Calculated properties

Formula; System; Functional; Remark; Generalized stacking fault energy [mJ/m²]
the midpoint of the slip by 1/6[11-2] on (111) in a random fcc Ag0.5Pd0.5 alloy; without segregation; DFT (r2SCAN); not checked against measurements; 158
random bcc W0.5V0.5 at a shear displacement of b/2 on the (110) plane (b = 1/2[1-11]); without segregation; PBEsol on r²SCAN geometries; not checked against measurements; 1361
GSF configuration at 50% of the 1/6[11-2] slip vector on (111) in a chemically disordered fcc Ag0.25Au0.75 alloy; without segregation; DFT (r2SCAN); not checked against measurements; 89.0
half-way point of a 1/3[1-100] shear on the (0001) plane of a random hcp Ru0.833Rh0.167 alloy; without segregation; PBEsol on r²SCAN geometries; not checked against measurements; 917